Sn<sub>4</sub>AtI<sub>7</sub> (Cm), in the unit cell of Pb<sub>4</sub>AtI<sub>7</sub>
functional: LDA
computed VBM–CBM gap: 1.48 eV

Cr5Co3 (Cmmm)
functional: MACE-MPA-0 (machine-learned potential)
bulk modulus B: 185 GPa